{"formula": "Pd8Te", "sg": "I4/mmm", "case": "(100) surface, 8.3 Å film", "xc": "r²SCAN+SOC", "work function [eV]": 4.72}
{"formula": "C15 TiCo2", "case": "point defect Ca(Ti), 1/8 substitution", "xc": "SevenNet-0 (machine-learned potential)", "substitution energy E_sub [eV]": 2.09}
{"formula": "(10-10)-oriented VAl5 surface", "sg": "P6322, no. 182", "case": "4.2-Å-thick slab", "xc": "PBEsol+DMFT", "largest local d moment surviving at long times in the paramagnet [Bohr magnetons]": 2.886, "maximum instantaneous local moment of a d shell [Bohr magnetons]": 3.226}
{"formula": "SrPdZnGa2", "sg": "I-4m2, no. 119", "case": "neutral point defect Zn(Pd), 25-atom supercell, elemental reference states", "xc": "HSE06", "remark": "doubtful: it includes the strain energy of another functional's geometry", "ΔE_f [eV]": 0.89}
{"formula": "(110)-oriented Sc2PdAu surface", "sg": "P4/mmm, no. 123", "case": "4.7-Å-thick slab", "xc": "PBEsol", "work function [eV]": 3.56}
{"formula": "wolframite-type NiWO4", "case": "point defect Cl(O) (next to 1 Ni and 2 W), 1/16 substitution", "xc": "r²SCAN+rVV10", "remark": "not the ground state", "total spin magnetic moment of the cell [Bohr magnetons]": 7, "largest atomic spin magnetic moment [Bohr magnetons]": 1.617}
{"formula": "SrCa2Zn2", "sg": "C2/m", "case": "La substituting for Sr, 1 in 5", "xc": "vdW-DF2", "D(E) averaged from about 0.4 eV below to about 0.4 eV above E_F [states/eV per atom]": 0.908}
{"formula": "(100)-oriented Zn3SSe2 surface", "sg": "I-4m2, no. 119", "case": "3.9-Å-thick slab", "xc": "HSE06", "theoretical minimum direct energy gap [eV]": 3.482}
{"formula": "ordered Ta2.5Nb2.5W", "sg": "C2/m, no. 12", "case": "substitutional vanadium impurity at the Ta site (next to 6 Nb, 6 Ta and 2 W), 1/15 substitution", "xc": "r²SCAN+SOC", "D(E) averaged from about 0.4 eV below to about 0.4 eV above E_F [states/eV per atom]": 1.118}
{"formula": "(11-20)-oriented HgGaSbTe surface", "sg": "R3m, no. 160", "case": "11.1-Å-thick slab", "xc": "r2SCAN", "surface energy [J/m^2]": 0.30}
{"formula": "La4ZnAl2", "sg": "R-3m, no. 166", "xc": "HSE06", "remark": "doubtful: it includes the strain energy of another functional's geometry", "formation energy [eV/atom]": -0.30}
{"formula": "Ac4Cu4O4SeS3", "sg": "I4mm", "xc": "PBEsol", "theoretical electronic band gap [eV]": 1.51}
{"formula": "ordered Sn0.25Ge0.75", "sg": "I-42d, no. 122", "case": "point defect In(Sn), 1/8 substitution", "xc": "PBEsol", "substitution energy E_sub [eV]": 0.35}
{"formula": "(11-20)-oriented SrCaCu2As2 surface", "sg": "P-3m1, no. 164", "case": "8.3-Å-thick slab", "xc": "PBEsol", "ionisation energy [eV]": 3.59}
{"formula": "(001)-oriented FePd3Cu surface", "sg": "Cmcm, no. 63", "case": "3.9-Å-thick slab", "xc": "MACE-MPA-0 (machine-learned potential)", "surface energy [J/m^2]": 1.52}
{"formula": "ZrNi2Si2", "sg": "I4/mmm, no. 139", "case": "point defect Cu(Ni), 1/10 substitution", "xc": "HSE12s", "D(E) averaged from about 0.4 eV below to about 0.4 eV above E_F [states/eV per atom]": 0.344}
{"formula": "Sr3Cu2Sn7", "sg": "P2/m", "case": "neutral Sn vacancy (site 3 of 4), 24-atom cell, from the pure elements", "xc": "r²SCAN+D3(BJ)-ATM+SOC", "remark": "doubtful: it includes the strain energy of another functional's geometry", "ΔE_f [eV]": 0.85}
{"formula": "ordered W0.5Mo0.5O3", "sg": "Pm, no. 6", "xc": "GW (G0W0@r²SCAN)", "theoretical electronic band gap [eV]": 2.89}
{"formula": "LaYPdCu", "sg": "F-43m, no. 216", "case": "point defect Ag(Cu), 1/8 substitution", "xc": "r2SCAN", "substitution energy E_sub [eV]": -0.21}
{"formula": "Mo4ReS9Te", "sg": "Cm, no. 8", "case": "atomically thin sheet, thickness of 2 layers", "xc": "r²SCAN+D3(BJ)", "D(E) averaged from about 0.2 eV below to about 0.2 eV above E_F [states/eV per atom]": 0.318, "electron spin polarization in an energy window around E_F [%]": 8.87, "largest atomic spin magnetic moment [Bohr magnetons]": 0.451}
{"formula": "rock salt MgO", "case": "substitutional vanadium impurity at the Mg site, 1/27 substitution", "xc": "PBEsol+DMFT", "largest local d moment surviving at long times in the paramagnet [Bohr magnetons]": 2.920, "maximum instantaneous local moment of a d shell [Bohr magnetons]": 2.991}
{"formula": "ZrTi2SnSe8", "case": "neutral Ti vacancy in a sheet, 24-atom cell", "xc": "LDA", "electron affinity [eV]": 5.81}
{"formula": "HCuTlSeO5", "sg": "P21/m, no. 11", "xc": "HSE06", "remark": "not the ground state", "theoretical occupied-unoccupied gap [eV]": 3.622, "largest atomic spin magnetic moment [Bohr magnetons]": 0.780}
{"formula": "Nb3TeCl7", "sg": "P-3m1, no. 164", "case": "atomically thin sheet, thickness of 2 layers", "xc": "r²SCAN+D3(BJ)", "energy of cleavage [J/m^2]": 0.28}